Calculated properties

Calculations on Ta4Co2N (Fd-3m) with DFT-r2SCAN yield a states at Fermi level with spin-orbit coupling of 0.50 per eV per atom and a cohesive energy with spin-orbit coupling of 6.90 eV/atom.
With DFT-r2SCAN, we obtain for Nb5Pt4Au (P4/mmm) a bulk modulus of 235 GPa.
Calculations on ordered Sr0.75Ca0.25Al2 (P3m1) with DFT-r2SCAN yield an electrons per atom (filled shells, Al 3p) of 2.5 and a band centre from the Fermi level (filled shells, Al 3p) of -2.59 eV.
With DFT-r2SCAN, we obtain for Sr3Mg2Cu4 (C2/m) a unscreened plasma energy of free electrons of 4.10 eV, a least unscreened plasma energy over polarisations of 2.74 eV, a lowest plasmon of 8.14 eV, a plasmonic quality −ε1/ε2 at 633 nm of 1.3, a sunlight absorbed by an opaque piece of 28 % and a daylight through a 10 nm film of 46 %.
With r²SCAN shifted to the HSE06 gap, we obtain for Na2PuF8 (I4/mmm) a refractive index at long wavelengths of 1.68, an electronic permittivity of 2.83, a refractive index at 589 nm of 1.75, a birefringence at long wavelengths of 0.059, a birefringence at 589 nm of 0.080 and an onset of direct absorption at 1 per μm of 2.75 eV.
With DFT-r2SCAN, we obtain for Ca2IrPt3Al4 (P-4m2) a states at the Fermi level per eV per atom of its element (Ca 3d) of 0.28, a states at the Fermi level per eV per atom of its element (Ir 5d) of 0.22, a states at the Fermi level per eV per atom of its element (Pt 5d) of 0.16 and a states at the Fermi level per eV per atom of its element (Al 3p) of 0.38.
With DFT-r2SCAN, we obtain for HfTi3As2P2 (P3m1) a volume of 16.9 Å³ per atom.
With r²SCAN+rVV10, we obtain for Li2CeThTe4 (P2/m) a nearest neighbours (Li–Te) of 3.01 Å, a nearest neighbours (Th–Te) of 3.15 Å and a nearest neighbours (Ce–Te) of 3.19 Å.
With DFT-r2SCAN, we obtain for Nb4CAs2 (Pbam) a unscreened plasma energy of free electrons of 3.64 eV, a least unscreened plasma energy over polarisations of 2.86 eV, a lowest plasmon of 20.98 eV, a sunlight absorbed by an opaque piece of 43 %, a daylight through a 10 nm film of 21 % and a width of hyperbolic range of 0.00 eV.
With DFT-r2SCAN, we obtain for BeSnAsP (Cc) an elastic constant (C46) of 0.2 GPa.
With DFT-HSE06, we obtain for Tl2PaI2Br4 (C2/m) a calculated least direct gap of 3.10 eV.
With r²SCAN+rVV10, we obtain for Tl2InGaTe4 (I-42m) an energy above hull of 3 meV/atom, a cohesive energy of 3.01 eV/atom, a density of 7.21 g/cm³ and a formation energy with spin-orbit coupling of -0.418 eV/atom.
With DFT-r2SCAN, we obtain for AgZn8 (I4/mmm) a states at the Fermi level of 0.30 per eV per atom.
Calculations on Ca3Mg2Zn7 (R-3m) with DFT-r2SCAN yield a mean Bader basin volume (Ca) of 15.0 Å³, a mean Bader basin volume (Mg) of 7.9 Å³ and a mean Bader basin volume (Zn) of 25.1 Å³.
With DFT-r2SCAN, we obtain for RhZn3 (Pmmn) a volume of 13.5 Å³ per atom.
With DFT-r2SCAN, we obtain for MgNiIn3 (P21/m) a plasma frequency of 4.98 eV, a rms Fermi velocity of 7.63 ×10⁵ m/s, a resistivity times mean free path of 16.1 ×10⁻¹⁶ Ω m², a lowest plasma frequency of 4.19 eV, a highest plasma frequency of 5.86 eV and a resistivity times mean free path along best axis of 11.6 ×10⁻¹⁶ Ω m².
With DFT-HSE06, we obtain for CsRb2Br3 (Immm) a calculated band gap of 5.51 eV.
With r²SCAN shifted to the HSE06 gap, we obtain for Rb4SrPu3O12 (Im-3m) a refractive index at long wavelengths of 2.24, an electronic permittivity of 5.02, a refractive index at 589 nm of 2.85, an onset of direct absorption at 1 per μm of 2.20 eV, a calculated onset above band gap of 0.21 eV and an onset of direct absorption at 10 per μm of 2.23 eV.
With DFT-r2SCAN, we obtain for D03 TaW3 a mean Bader charge (Ta) of 0.77 e and a mean Bader charge (W) of -0.26 e.
With DFT-r2SCAN, we obtain for Pt6GaSn (I-42m) (remark: metallic, and in good metals electrons carry most of the heat) a bulk over shear modulus of 3.08, a longitudinal sound speed of 4.18 km/s, a transverse sound speed of 1.99 km/s, a mean sound speed of 2.24 km/s, a Debye temperature of 267 K and a minimum lattice thermal conductivity of 0.73 W/(m K).
Calculations on Y4SeS3 (Pm-3m) with DFT-r2SCAN yield a nearest neighbours (Y–S) of 2.79 Å and a nearest neighbours (Y–Se) of 2.79 Å.
With r²SCAN+U, we obtain for Rb2AgCoO4 (Amm2) a hole mass (along a) of 17 m_e.
With r²SCAN+rVV10, we obtain for NaPuH2Br8 (P-1) a field gradient Vzz (Na) of -0.129 ×10²¹ V/m², a field gradient's asymmetry (Na) of 0.69, a quadrupole coupling size (Na) of 0.324 MHz, a highest NQR line (Na) of 0.174 MHz, a field gradient Vzz (H) of 1.77 ×10²¹ V/m² and a field gradient's asymmetry (H) of 0.02.
With DFT-HSE06, we obtain for Ba3NiRu2O9 (P63/mmc) a sizes of the largest moments within atomic spheres (Ni) of 1.74 μB, a sizes of the largest moments within atomic spheres (Ru) of 1.51 μB and a sizes of the largest moments within atomic spheres (O) of 0.24 μB.